Calculated properties

formula; symmetry; case; method; remark; result; observed
HInO₂; P2₁3, No. 198; neutral missing hydrogen atom, supercell size: 64 atoms; HSE; -; "calculated largest spacing between adjacent energy levels near the Fermi level 2.898 eV; calculated electronic gap between occupied and empty levels 2.898 eV; total spin moment per cell 1 μ_B; largest local spin magnetic moment μ_spin 0.619 μ_B"; undoped HInO2 (phase not stated): band gap 3.7 eV
Co₃Ag; P-6m2, No. 187; (11-20)-oriented surface, 5.2-Å-thick slab; WC; -; "DOS within ~0.2 eV of E_F 1.012 states/eV per atom; largest local spin magnetic moment μ_spin 1.848 μ_B"; -
NbCoSi; P4/nmm, No. 129; (001)-oriented surface, 18.5-Å-thick slab; HSE; doubtful: it includes the strain energy of another functional's geometry; γ_surf 2.71 J m-2; -
Zr₄CN₃; P-3m1, No. 164; (11-20)-oriented surface, 6.4-Å-thick slab; HSE; -; E_vac − E_F 3.54 eV; -
FePt₂Ga; I4/mmm, No. 139; (100)-oriented surface, 7.8-Å-thick slab; HSE; -; DOS within ~0.2 eV of E_F 0.309 states/eV per atom; -
Fe₅Pt₂PdNi₂; Pmmm, No. 47; (110)-oriented surface, 6.4-Å-thick slab; GGA-PBEsol; -; γ_surf 2.14 J m-2; -
rock-salt InSe; -; beryllium dopant on an indium site, 1-in-16 replacement; SCAN+rVV10; doubtful: it includes the strain energy of another functional's geometry; ΔE_sub 0.28 eV; -
CaSc₂Pt₃; P4/mmm, No. 123; (110)-oriented surface, 9.2-Å-thick slab; PET-MAD-S 1.6 (machine-learned potential); -; γ_surf 1.07 J m-2; -
ordered Si₀.₅Sn₀.₅; P4₃22, No. 95; -; HSE; -; calculated energy band gap 0.52 eV; -
hexagonal BaTiO₃; -; -; PBEsol+SOC; -; "calculated largest spacing between adjacent energy levels near the Fermi level 1.800 eV; calculated electronic gap between occupied and empty levels 1.800 eV"; BaTiO3 (tetragonal, P4mm): band gap 3.26 eV (298 K)
Zr₃Ag₃S₈; R-3m, No. 166; tin dopant on a zirconium site, 1-in-6 replacement; HSE; doubtful: the cells may differ in a second way, such as a distortion that only some of them made, so their differences needn't come from the stated change; DOS within ~0.4 eV of E_F 0.184 states/eV per atom; -
Zr₄C₂SbS; P-6m2, No. 187; (11-20)-oriented surface, 6.8-Å-thick slab; GGA-PBEsol; -; E_vac − E_F 3.62 eV; -